According to r2SCAN meta-GGA, an In atom (bonded to 7 O; to 6 O without the defect; 3.94 Å from the defect) at interstitial H (charge -1; as H on metal; nearest metals Zn at 1.7 Å, In at 1.9 Å, In at 3.1 Å, Zn at 3.2 Å and In at 3.2 Å) in amorphous 4:1:1 indium-gallium-zinc oxide (remark: not checked against measurements; a learned potential made the glass; usually not the lowest form at this charge; without the cell's charged background, about 0.2 eV higher per unit of positive charge; with the core hole its sign may differ) has an In 1s binding energy shift in the initial-state approximation, relative to the In mean in the pristine film of 0.07 eV and an initial-state ΔBE(In 1s) vs. the same atom without the defect of 0.12 eV.
According to rev-vdW-DF2//r2SCAN+rVV10, the reaction HCl(g) → HCl(surface, split or whole) on rearranged OH-bearing amorphous SiO2 surface at an adsorbed HCl coverage of 1.4 nm⁻² (surface area of 1.45 nm² per cell) (remark: not checked against measurements; a rebuilt layer, which a real surface needn't reach; one patch of a glass that a learned potential made) has a mean ΔE_rxn from 0.7 nm⁻² up to this coverage of -0.67 eV.
According to DD-RSH-CAM, the Cr_Zr defect in hafnium zirconate (HfZrO4) (space group Cmmm, #65) (remark: this method missed its lab check) has a highest stable charge state of 2 e and a lower limit of the stable charge states of -2 e.
According to collision-limit rate theory on PBE0-D3(BJ)//ωB97X-D3(BJ), the gas-phase abstraction Al(CH3CH(CH3)O)(CH3)2 + Br → Al(CH3CH(CH2)O)(CH3)2 + HBr (remark: no saddle was found, and the real rate may be far lower; the pair may be trapped as a complex) has a common logarithm of an upper bound on the second-order rate coefficient in cm³ molecule⁻¹ s⁻¹ at 100 °C in the infinite-pressure limit of -16.2, a common logarithm of an upper bound on the second-order rate coefficient in cm³ molecule⁻¹ s⁻¹ at 200 °C in the infinite-pressure limit of -14.4, a common logarithm of an upper bound on the second-order rate coefficient in cm³ molecule⁻¹ s⁻¹ at 300 °C in the infinite-pressure limit of -13.2 and a common logarithm of an upper bound on the second-order rate coefficient in cm³ molecule⁻¹ s⁻¹ at 400 °C in the infinite-pressure limit of -12.3.
At the LAK ΔSCF on r2SCAN geometries level, a Ga atom (with a share of the trapped electrons; neighbours O at 1.84, 1.89 and 1.94 Å; nearest metal Ga at 2.47 Å; 4.33 Å from the defect) at interstitial H (charge -1; as a hydroxyl; nearest metals Zn at 2.4 Å, Zn at 2.5 Å, Ga at 2.6 Å, Zn at 2.7 Å and Ga at 2.9 Å) in a-GaZnO (Ga:Zn = 1:1) (remark: not checked against measurements; a learned potential made the glass; metals trap two of the electrons; without the cell's charged background, about 0.2 eV higher per unit of positive charge) shows a Ga 2p chemical shift in binding energy, referenced to the average of all Ga sites in the defect-free film of -0.69 eV.
At the HSE06 ΔSCF on r2SCAN+rVV10 geometries level, a surface N atom (bonded to 2 Si, and to O of the adsorbate; 2.5 Å below the adsorbate-free surface's top heavy atom) beside adsorbed atomic O on β-Si3N4(10-10) with 4.5 NH2 and 4.5 NH per nm² (coverage 0.76 per nm²) (remark: its lab check passed, but had no case like this; at best metastable, as a reacted form is lower; a bond of the surface opens) shows a binding energy Eb of the nitrogen 1s level with respect to the vacuum level of the surface without adsorbates (calibrated to one measured line) of 402.99 eV and a nitrogen 1s core-electron binding energy shift (ΔCEBE) from the same level in the substrate of 1.59 eV.
At the HSE06 hybrid DFT level, a Li_Al-Ca_Al pair in aluminium nitride (AlN) (charge 0, spin 1/2, about C1 symmetry, nucleus: N with 1 N at 1.39 Å, 2 Al at 1.95 to 1.96 Å and 1 Li at 1.96 Å, 1.39 Å from the atom with the most spin) shows a ¹⁴N principal hyperfine coupling constant (smallest in magnitude) of -5.62 MHz, a ¹⁴N principal hyperfine coupling constant (middle by magnitude) of -6.28 MHz, a largest-magnitude principal value of the ¹⁴N hyperfine tensor of 57.7 MHz and a part of the ¹⁴N hyperfine constant a_iso due to core-electron spin polarization of -20.7 MHz.
At the r2SCAN meta-GGA level, an O atom (bonded to 4 In; 3.34 Å from the defect) at an O vacancy holding one H (charge -1; as H on metal; the missing O was bonded to 1 In, 1 Ga and 1 Zn; nearest metals Zn at 1.5 Å, Ga at 1.8 Å, In at 2.0 Å, Ga at 2.7 Å and Zn at 3.5 Å) in amorphous 2:1:1 indium-gallium-zinc oxide (remark: not checked against measurements; a learned potential made the glass; the structure isn't a minimum in HSE06; it may ionize in a larger cell; metals trap two of the electrons, and in HSE06 such forms are almost never as stable as charge +1; without the cell's charged background, about 0.2 eV higher per unit of positive charge; with the core hole its sign may differ) shows an O 1s binding energy shift in the initial-state approximation, relative to the O mean in the pristine film of 0.08 eV and an initial-state ΔBE(O 1s) vs. the same atom without the defect of 0.07 eV.
According to PBEsol on HSE06 geometries, a v_O-Si_Y pair in cubic yttrium sesquioxide (charge +2, spin 1/2, on the Y site with 6 O at a mean 2.28 Å, about C1 symmetry, nucleus: O with 4 Y at 2.19 to 2.34 Å, 2.19 Å from the atom with the most spin) has a ¹⁷O hyperfine coupling (Axx + Ayy + Azz)/3 of -18.8 MHz, an anisotropic ¹⁷O hyperfine coupling constant b (A∥ = a + 2b) of -4.29 MHz and a N↑ − N↓ in the atom's Voronoi cell of 0.070 electrons.
At the TASK level, an N dangling bond (backed by two Si) near the interface of Si3N4 on Si(001) (3.1 Å deep in a-Si3N4, measured from interface 1) (remark: one site in one model; one charge is only metastable; the glass itself may hold the carrier; the same calculation in HSE06 missed its lab check) shows a 0/-1 CTL with respect to the VBM of Si of -0.73 eV.
According to r2SCAN+rVV10, a C atom (bonded to O and Co, and to Cu of the surface; one of 4 alike) of intact adsorbed dicobalt hexacarbonyl tert-butylacetylene on Cu(111) (clean surface) (adsorption density 0.67 nm⁻²) (remark: partly dissociated, with a bond stretched by over 18%) has a d_C-O of 1.16 Å, a d_C-Co of 1.78 Å, an adsorbate–substrate bond distance d(C–Cu) of 2.10 Å and a z − z(top heavy atom of the adsorbate-free surface) of 2.2 Å.
At the PBEsol ΔSCF on r2SCAN+rVV10 geometries level, a surface Ga atom (bonded to 3 O, and to N of the adsorbate; 0.1 Å below the adsorbate-free surface's top heavy atom; one of 2 alike) beside intact adsorbed SiMe2(NMe2)2 on β-Ga2O3 (010) surface without adsorbates (adsorption density 0.73 nm⁻²) (remark: its lab check passed, but had no case like this; the surface is metastable, as it has a lower form; at best metastable, as a reacted form is lower) shows a gallium 2p3/2 core-electron binding energy shift (ΔCEBE) from the same level in the substrate of 0.04 eV.
At the rev-vdW-DF2 level, the GaN(10-10)-supported Fe_6 cluster (bare support) (minimum-energy configuration found, non-reacted with the surface) (remark: the same calculation in r2SCAN+rVV10 missed its lab check; a larger cell may hold a lower, longer shape; the flat form isn't level) shows an energy per metal atom referenced to the bulk phase of the metal of 1.33 eV, an Eb = (E_slab + n E_atom − E_cluster/slab)/n of 3.71 eV and a reaction energy for dissociation into adsorbed fragments of 3 and 3 atoms of 1.31 eV.
At the r2SCAN ΔSCF level, N on O's site next to Ti on In's site in bixbyite In2O3 (space group Ia-3) (charge 0, on the In site with 6 O at 2.13 to 2.23 Å, atom: Ti with 1 N at 1.86 Å and 5 O at 2.00 to 2.32 Å, part of the defect) (remark: such values missed their lab check, which had only other elements) shows a Ti 2p core-level binding energy shift relative to substitutional Ti on the In site in charge state +1 of -1.16 eV, an initial-state contribution to the Ti 2p core-level shift relative to substitutional Ti on the In site in charge state +1 of -1.10 eV and a final-state component of the Ti 2p CLS (vs. Ti_In with q = +1) of -0.06 eV.
According to r2SCAN on r2SCAN+rVV10 geometries, a Cl atom (bonded to Al of the surface) of the adsorbed product of the step AlCl3 → AlCl2* + Cl* on Al(111) (clean surface) (adsorption density 0.91 nm⁻²) (remark: the product may have lower forms) has a ground-state QTAIM charge of Cl of -0.82 e, a Bader charge on core-ionised Cl, counting the hole's positive charge of -0.10 e and a number of electrons gained by the adsorbate on core-hole formation from Bader analysis, which overestimates the charge transfer of 0.40.
At the PBEsol ΔSCF on r2SCAN geometries level, a C_i-Sc_Si pair in 4H-carborundum (space group P6_3mc, #186) (4H polytype, charge -1, on the Si site with 4 C at 1.88 to 1.89 Å and the C site with 4 Si at 1.89 Å, atom: Sc with 6 C at 2.10 to 2.72 Å, part of the defect) (remark: such values missed their lab check, which had only other elements) shows a Sc 2p core-level binding energy shift relative to substitutional Sc on the Si site in charge state -1 of -0.90 eV.
At the HSE06 ΔSCF on r2SCAN geometries level, a Zn atom (neighbours O at 1.92, 2.12, 2.23 and 2.32 Å; H at 1.66 Å; nearest metal Ga at 2.90 Å; 1.66 Å from the defect) at interstitial H (charge -1; as H on metal; nearest metals Zn at 1.7 Å, Ga at 1.7 Å, Ga at 3.2 Å, Ga at 3.3 Å and Ga at 3.4 Å) in a-GaZnO (Ga:Zn = 2:1) (remark: not checked against measurements; a learned potential made the glass; usually not the lowest form at this charge; includes a lasting rearrangement of the glass; without the cell's charged background, about 0.2 eV higher per unit of positive charge) shows a Zn 2p chemical shift in binding energy, referenced to the average of all Zn sites in the defect-free film of 0.44 eV.
At the G0W0@ωB97X-D3(BJ)//ωB97X-D3(BJ) level, gaseous BMe3(PH3) (name: trimethyl(phosphine)boron) shows an ionization energy of occupied level 7, counted from the highest, degenerate levels grouped of 15.1 eV and an ionization energy of occupied level 8, counted from the highest, degenerate levels grouped of 15.4 eV.
At the LAK on r2SCAN geometries level, InAlP2 (P-4m2) with Se on 3.12% of the P sites (6.8×10²⁰ cm⁻³) (ordered alloy, periodic array of neutral dopants, at the undoped r2SCAN lattice, no spin-orbit coupling) (remark: not checked against measurements; the sampled k-points may miss some valleys) shows an EF − E_CBM of the pure host at equal electron concentration with a homogeneous compensating background charge of 0.247 eV.
At the rev-vdW-DF2 level, an ordered monolayer of the carboxylic acid C7H6O2 (R-COOH → RCOO* + H*, R = phenyl, H* on a surface anion) on uncoated rutile-phase GeO2(110) (coverage 3.74 molecules nm⁻², 2 per surface cell) (remark: sensitive to the slab's thickness) shows a mean number of surface anchoring bonds of 1.5 per molecule and an average length of the bonds between the molecule's oxygen and surface germanium of 2.00 Å.
Experiment gives Ge (diamond, Fd-3m) a work function of 5 eV. At the r2SCAN meta-GGA level, the (111) face of germanium (Ge) (space group Fd-3m, #227) (bulk cut at a 2.46 Å interplanar gap to give a 29.5 Å slab, surface reconstructed within a 4.02 Å by 6.96 Å cell) shows a work function Φ of 4.66 eV.
According to DD-PBE0 on HSE06 geometries, a W_Hf-C_O pair in baddeleyite-type hafnium(IV) oxide (charge +1, spin 1/2, on the O site with 4 Hf at a mean 2.20 Å, about C1 symmetry, nucleus: Hf with 6 O at 2.03 to 2.23 Å and 1 C at 2.44 Å, 2.44 Å from the atom with the most spin) (remark: this charge is never the stable one) has a N↑ − N↓ in the atom's Voronoi cell of 0.047 electrons.
According to r2SCAN meta-GGA, silicon on the arsenic sublattice at the As core of an undissociated 60° perfect dislocation in gallium monoarsenide (GaAs) (space group F-43m, #216) (Burgers vector 1/2⟨110⟩, line along ⟨110⟩, glide plane (111), core structure: glide set, with a 5/7 ring and a single period, one defect per 16.0 Å of line) has a Si nearest-neighbour distance at the dislocation core (q = +1) of 2.33 Å, a Loewdin partial charge of the silicon atom at the dislocation core, for overall defect charge +1 of 0.14 e, a lowest-energy site to core center distance (q = +1) of 0.8 Å and a percentage excess in Voronoi volume, in the pristine core, at its preferred site in charge state +1 of 8.7 %.
According to HSE06 on r2SCAN geometries, an O atom (bonded to 1 In and 2 Ga at 1.83 to 2.24 Å) (the higher in coupling of 2 such) in amorphous In-Ga oxide (In:Ga = 1:1) (defect-free, quenched sample 7) (remark: such values missed their lab check; a learned potential made the glass) has a C_Q(¹⁷O) of 5.58 MHz.